trigonal magnesium antimonide by rSCAN -> calculated direct gap Eg,dir 1.694 eV
Na1 Pb1 [P4/mmm, no. 123] by r2SCAN meta-GGA -> calculated E_gap 0.00 eV